DFT results

formula	symmetry	case	theory	remark	result
CeNiSi2	Cmcm	-	r2SCAN+rVV10	-	net magnetic moment 0.0 μB per atom
MgHgTe2	R3m	-	DD-RSH-CAM with spin-orbit coupling	-	computed excess of the least direct gap over the band gap by DD-RSH-CAM 0.00 eV
Sr2Ga6O11(001) slab	Pnnm	-	DFT (r2SCAN)	may be polar	surface energy 1.4 J/m²
In7AlAs8	F-43m	-	DFT (r2SCAN)	-	electronic permittivity by r2SCAN 11.97
HgZn15Ta8N24	P1	-	r2SCANh	-	volume 13 Å³ per atom
Sc2NiGa8	P4/mmm	-	DFT (r2SCAN)	-	density 6.55 g/cm³; energy above competing phases -4 meV/atom; cohesive energy 3.70 eV/atom; states at Fermi level 0.29 per eV per atom
Ga24Al7SbN32	P1	spin-restricted	r2SCANh	-	computed band gap 1.6 eV
Pb4SeS3	R-3m	-	G0W0 with spin-orbit coupling	-	computed band gap 0.5 eV
ZrNbN	P4/nmm	-	DFT (r2SCAN)	-	volume 14 Å³ per atom
Sc2Mg2Co(001) slab	I4/mmm	-	DFT (r2SCAN)	on (001), next to Mg	barrier to splitting gaseous CH4 in r2SCAN 1.786 eV; transition-state energy for splitting CH4 in r2SCAN 1.79 eV
Li5Mn9TiO20	P-1	-	r2SCAN+U	-	bulk modulus 131 GPa
MgGa2Te4	I-4	-	DFT (r2SCAN)	-	bulk modulus 30 GPa
Zr6C2N	P42/mnm	-	r2SCAN+rVV10	-	net magnetic moment 0.0 μB per atom
SrNiZn	C2/m	-	DFT (r2SCAN)	-	elongation of the equilibrium shape 1.11; flatness of the equilibrium shape 1.36; share of the equilibrium shape on its main form of face 33 %; mean surface energy of the equilibrium shape 0.70 J/m²; formation energy of a 5 nm particle -0.017 eV per atom; sphericity of the equilibrium shape 0.90
MnRh4	I4/m	(121) surface	DFT (r2SCAN)	-	work function 4.9 eV
Ce2CoCuGe4	Amm2	-	r2SCAN+rVV10	-	net magnetic moment 0.0 μB per atom
cubic CdIn2S4(100) slab	-	-	band alignment (HSE06, as a correction to r2SCAN+rVV10)	about 0.3 eV more on a face of like energy	barrier for holes from InP by HSE06 at the most stable face 1.17 eV
RbCrV2O7	P2/c	-	r2SCAN+rVV10	the magnetic order is undecided	net magnetic moment 0.3 μB per atom
spinel Mg2GeO4(100) slab	-	different surface termination	DFT (r2SCAN)	-	surface energy 1.9 J/m²
Sc6GeTe5	C2/m	-	DFT (r2SCAN)	-	formation energy -1.3 eV per atom
B2 OsAl	-	-	r2SCAN-L	-	volume 14 Å³ per atom
GeBrF	Pnma	-	r2SCAN+rVV10	-	volume 23 Å³ per atom
ScGaO3	P63cm	-	derived from a search for surface states (r2SCAN)	-	share of the crystal's semilocal gap that the face keeps 93 %
BeCdGe2P4(103) slab	I-4	-	DFT (r2SCAN)	may be polar	surface energy 0.9 J/m²
MgZr2	R-3m	-	r2SCAN+rVV10	-	shear modulus 45 GPa; Young's modulus 112 GPa
MgZrN2	R-3m	-	a search for surface states (r2SCAN)	-	computed part of the gap that surface states fill 0.13 eV; computed reach of filled surface states into the gap 0.13 eV; computed reach of empty surface states into the gap 0.00 eV
ZnGa2S4	P-42m	point defect V_Zn^{0}, under zinc-rich conditions	DFT (r2SCAN)	-	formation energy 3.6 eV
CsAu3Ga2	Pnma	-	DFT (r2SCAN)	-	density 10.42 g/cm³; energy above competing phases -16 meV/atom; cohesive energy 3.12 eV/atom; states at Fermi level 0.32 per eV per atom
FeNiCuGe2	Pmma	-	DFT (r2SCAN)	-	formation energy -0.1 eV per atom
Sr2RuNbO6	I4/m	-	DFT (r2SCAN)	-	formation energy -2.7 eV per atom
YBiTe3	P21/m	-	a fit to the RPA's screening (on r2SCAN's bands)	-	inverse range of the screening 1.16 Å⁻¹
ZrCuGe2	P4/nmm	-	DFT (r2SCAN)	-	formation energy -0.5 eV per atom